When Nd1 Pr1 Sb4 (C2/m) is calculated with LDA, the bulk modulus B is 68 GPa.

We ran r2SCAN on Al2 O9 V4 (P-3c1) and found that its bulk modulus B is 228 GPa.

We ran r2SCAN on Co2 Fe9 (C2/m) and found that its bulk modulus B is 186 GPa.

We ran PBEsol on Ga1 Ni1 Ti1 (P-62m) and found that its bulk modulus B is 161 GPa.

We ran r2SCAN+U on Cu2 O4 Y1 (C2/c) and found that its bulk modulus B is 173 GPa.

We ran r2SCAN on Al1 Zr8 (I4/mmm) and found that its bulk modulus B is 94 GPa.

When Ca1 Te3 Zn2 (Cc) is calculated with r2SCAN+rVV10, the bulk modulus B is 36 GPa.

When Bi8 Cu3 La4 (P-42m) is calculated with r2SCAN, the bulk modulus B is 59 GPa.

We ran r2SCAN+rVV10 on As1 Cu1 Ga2 S2 (I-4m2) and found that its bulk modulus B is 83 GPa.

Experiment gives SiO2 (P3221) a bulk modulus of 37.7 GPa (alpha-quartz, single crystal, 298 K, adiabatic, ultrasonic interferometry). We ran r2SCAN on alpha-quartz SiO2 (P3_221) and found that its bulk modulus B is 38 GPa.

When B1 Ce1 Ir1 Pt2 (P4mm) is calculated with r2SCAN, the bulk modulus B is 206 GPa.

When CaPd4Au8 (I4/mmm) is calculated with r2SCAN, the bulk modulus B is 127 GPa.

We ran r2SCAN on Fe3 H1 Ni4 (I4/mmm) and found that its bulk modulus B is 199 GPa.

We ran r2SCAN on A15 Nb3Os (Pm-3n) and found that its bulk modulus B is 237 GPa.

When Nb6 Pb1 Te8 (P-3) is calculated with r2SCAN, the bulk modulus B is 73 GPa.

When Fe3 Ir1 Nb2 (P6_3/mmc) is calculated with r2SCAN, the bulk modulus B is 197 GPa.

When Ge3 Hf5 N1 (P6_3/mcm) is calculated with r2SCAN, the bulk modulus B is 165 GPa.

When Cu1 K2 P1 (Cmcm) is calculated with r2SCAN, the bulk modulus B is 26 GPa.

When Pd2 Se3 Tl1 (P-3m1) is calculated with r2SCAN, the bulk modulus B is 31 GPa.

We ran r2SCAN+rVV10 on Cd2 Hg1 Mg1 S4 (Pmn2_1) and found that its bulk modulus B is 62 GPa.

When Mg1 Sr3 Zn3 (Imm2) is calculated with r2SCAN, the bulk modulus B is 27 GPa.

When O1 Zr3 (R32) is calculated with r2SCAN, the bulk modulus B is 141 GPa.

When SrLa4Al4TiO15 (Pmma) is calculated with r2SCAN, the bulk modulus B is 207 GPa.

When Al1 In1 Se3 (P6_1) is calculated with r2SCAN+rVV10, the bulk modulus B is 33 GPa.

When Ca2 Mg1 O6 W1 (P2_1/c) is calculated with r2SCAN, the bulk modulus B is 150 GPa.

We ran r2SCAN on Ir4 Si5 (P2_1/m) and found that its bulk modulus B is 218 GPa.

We ran r2SCAN+rVV10 on Bi1 In1 Te2 (R-3m) and found that its bulk modulus B is 37 GPa.

When C2 O3 Sc6 (C2/m) is calculated with r2SCAN, the bulk modulus B is 151 GPa.

We ran r2SCAN+U on CaCu3Sn4O12 (Im-3) and found that its bulk modulus B is 202 GPa.

We ran r2SCAN on Cs2LiTbCl6 (Fm-3m) and found that its bulk modulus B is 23 GPa.

We ran r2SCAN+U on LiGaGe2O6 (C2/c) and found that its bulk modulus B is 108 GPa.

We ran r2SCAN on Heusler Co2ZrSn and found that its bulk modulus B is 162 GPa.